First-principles data

Formula, Space group, Case, Theory, Remark, Ionization energy [eV]
Rb2CuTaSe4, Fddd, "(010) surface, 13.8 Å film", HISS, -, 5.28
La2OS2, #36, "(010) face, thickness t = 22.9 Å", HISS+SOC, -, 5.58
AlNbO4, C2/c, "(010) surface, 10.1 Å film", SOGGA, -, 6.90
ordered Hg0.5Zn0.5Se, #33, "(100) face, thickness t = 7.2 Å", DFT (PBEsol), -, 5.51
diiron trioxide (Fe2O3), -, "(100) surface slab, thickness ≈ 10 Å, Co substituted for the outermost Fe", HSE06 hybrid DFT, -, 6.23
BiCuSr, #194, "(11-20) face, thickness t = 9.2 Å", DFT (PBEsol), -, 3.71
Sn3Nb2S6Se4, #8, "2D form, 1 layer thick", rev-vdW-DF2, -, 5.70
cadmium metagermanate perovskite, -, "(001) face, thickness t = 10.5 Å", DFT (PBEsol), -, 6.70
CaLiAs, #62, "(001) face, thickness t = 11.8 Å", HSE06 hybrid DFT, -, 2.91
GaKSe2, #15, "(001) face, thickness t = 16.1 Å", HISS, -, 6.25
MoWS2Se2, -, 2D form, vdW-DF-cx, doubtful, 5.39
Ga2AlAs3, Cc, "(010) surface, 10.4 Å film", DFT (PBEsol), -, 5.07
oxovanadium(V) phosphate (VPO5), -, "neutral antisite vanadium on the phosphorus sublattice in a sheet, supercell size: 28 atoms", DFT-LDA, -, 8.04
Cs3F2Cl, #164, "(10-10) face, thickness t = 11.4 Å", r2SCAN+D4, -, 5.59
PtSrBaO3, #12, "(100) face, thickness t = 12.9 Å", HSE06 hybrid DFT, -, 2.92
lutetium orthoniobate (LuNbO4), #12, "(001) face, thickness t = 13.5 Å", N12, -, 7.24